Calculated properties

Task: estimate the AM05 result for ThPt in Cmcm.
Answer: V/N 23.8 Å^3/atom

Q: What does PET-OMat-S (machine-learned potential) give for FeScLa₂O₆ in P4/mmm, #123 (at 3 GPa)?
A: The V/N is 12.5 Å^3/atom.